At the r²SCAN+rVV10 level, acetylacetone (enol) adsorbed on bare Si(111), with adatoms and rest atoms (2×2) (intact molecule, surface coverage 0.65 nm^-2) (remark: at best metastable, as a reacted form is lower in r2SCAN+rVV10) shows a shortest bond from adsorbate C to surface Si of 2.02 Å and a shortest bond from adsorbate O to surface Si of 1.71 Å.

According to rev-vdW-DF2, CHC adsorbed on Ru/Si-terminated CsCl-type RuSi(110) precovered with 14.4 Si per nm² (0.97 nm² cell) (remark: an adsorbed state may be short-lived) has a shortest bond from adsorbate C to surface Si of 1.84 Å, a C-C bond length within the adsorbate of 1.51 Å and a C-H bond length within the adsorbate of 1.10 Å.